Compound, Case, Theory, Remark, Result
amorphous indium-gallium oxide (2:1 In:Ga), "O atom (bonded to 3 In and 1 Ga; 3.23 Å from the defect) at an O vacancy holding one H (charge +1; as H on metal; the missing O was bonded to 2 In and 2 Ga; nearest metals Ga at 1.8 Å, In at 2.2 Å, Ga at 2.3 Å, In at 2.4 Å and Ga at 3.4 Å)", HSE06 on r²SCAN geometries, such values missed their lab check; a learned potential made the glass; the structure isn't a minimum in HSE06, quadrupole coupling C_Q of ¹⁷O -3.01 MHz
amorphous gallium-zinc oxide (1:2 Ga:Zn), "O atom (bonded to 2 Ga and 2 Zn at 1.92 to 2.07 Å), defect-free, quenched sample 7", DFT (r2SCAN), such values missed their lab check; a learned potential made the glass, quadrupole coupling C_Q of ¹⁷O -2.66 MHz; field-gradient asymmetry η 0.74
amorphous InGaZnO_x (In/Ga/Zn molar ratio 1/1/2), "O atom (bonded to 4 Zn at 1.92 to 2.02 Å), defect-free, quenched sample 7", DFT (r2SCAN), such values missed their lab check; a learned potential made the glass, quadrupole coupling C_Q of ¹⁷O -2.11 MHz; field-gradient asymmetry η 0.74
amorphous indium-zinc oxide (1:5 In:Zn), "O atom (bonded to 4 Zn at 1.94 to 2.00 Å) (the 2nd highest in coupling of 3 such), defect-free, quenched sample 3", DFT (r2SCAN), "such values missed their lab check; a learned potential made the glass; the sign means little, as η is near 1", quadrupole coupling C_Q of ¹⁷O 1.57 MHz; field-gradient asymmetry η 0.91